Cu₂Pd₄Ca (space group No. 139)
functional: DFT (r2SCAN)
number of electrons in occupied 4d states per Pd atom: 9.5
centroid of the occupied Pd 4d PDOS (EF = 0): -2.50 eV
number of electrons in occupied 3d states per Cu atom: 9.8
centroid of the occupied Cu 3d PDOS (EF = 0): -2.28 eV